Simulation summary

Crystal, Space group, System, Functional, Result
1T-ZrS2, P-3m1, Al on Zr's site, DD-RSH-CAM, transition level above valence band (+1/-1) 0.46 eV; transition level below conduction band (+1/-1) 1.38 eV
B2 Ca2 Ge1 O7(201) surface, P-42_1m, "O termination above O, O and B, from the bulk band edges", HSE06 hybrid DFT, ionization energy 7.56 eV
barium cobalt vanadate(101) surface, I4_1/acd, "O (out of CoO2) termination above CoO (out of CoO2) and O, from the bulk band edges", r2SCAN+U, electron affinity 3.47 eV
HZO, Cmmm, -, r2SCAN meta-GGA, computed band gap 4.20 eV
CrxNi1−xSi (x = 0.25), P2_13, disordered solid solution, r2SCAN meta-GGA, volume 11.3 Å³/atom
Lu3 O6 Sc1, R-3, "neutral vacant Lu site (Vac_Lu), Lu-rich limit", r2SCAN meta-GGA, formation energy 14.05 eV
aluminium selenide, Cc, "substitutional Mn on the Al site (Mn_Al), site 4a: 0.03 0.25 0.5", HSE06 hybrid DFT, transition level above valence band (0/-1) 0.59 eV; transition level below conduction band (0/-1) 2.38 eV
C16H12N2O8, P-1, -, r2SCAN+rVV10 with HSE06 band edges, n type limit below conduction band 3.06 eV